Q: What does PBEsol ΔSCF on r²SCAN geometries give for F on O's site next to F on O's site in alpha-Al2O3 (space group R-3c) (charge -2, atom: Al with 3 O at 1.94 to 2.15 Å, 1.2 Å from the defect) (remark: such values missed their lab check, which had only other elements)?
A: The Al 2p core-level shift (CLS) referenced to the ideal bulk crystal is -1.99 eV.